Simulation summary

Q: What does r²SCAN give for substitutional cadmium on the silicon site (CdSi) in alpha-silicon nitride (Wyckoff position 6c, coordinated by 4 N at an average distance of 1.73 Å) (remark: this charge state isn't settled)?
A: The dNN(Cd–N) at q = +1 is 2.05 angstrom, the cadmium displacement from the lattice site in the +1 charge state is 0.10 angstrom, the dNN(Cd–N) at q = -4 is 2.07 angstrom and the cadmium displacement from the lattice site in the -4 charge state is 0.10 angstrom.

Q: What does HSE06 give for substitutional cadmium on the aluminum site (CdAl) in 2H-aluminum nitride?
A: The dNN(Cd–N) at q = +1 is 2.06 angstrom, the cadmium displacement from the lattice site in the +1 charge state is 0.09 angstrom, the dNN(Cd–N) at q = 0 is 2.12 angstrom, the cadmium displacement from the lattice site in the 0 charge state is 0.06 angstrom, the dNN(Cd–N) at q = -1 is 2.15 angstrom and the cadmium displacement from the lattice site in the -1 charge state is 0.02 angstrom.

Q: What does DD-RSH-CAM give for substitutional cadmium on the indium site (CdIn) in InAl7N8 (Cm) (atomically ordered alloy)?
A: The dNN(Cd–N) at q = +2 is 2.15 angstrom, the cadmium displacement from the lattice site in the +2 charge state is 0.02 angstrom, the dNN(Cd–N) at q = +1 is 2.07 angstrom, the cadmium displacement from the lattice site in the +1 charge state is 0.09 angstrom, the dNN(Cd–N) at q = 0 is 2.12 angstrom and the cadmium displacement from the lattice site in the 0 charge state is 0.09 angstrom.

Task: estimate the r²SCAN+rVV10 result for substitutional cadmium on the boron site (CdB) in hexagonal boron nitride (remark: this charge state isn't settled).
Answer: dNN(Cd–N) at q = -2 2.14 angstrom and cadmium displacement from the lattice site in the -2 charge state 1.17 angstrom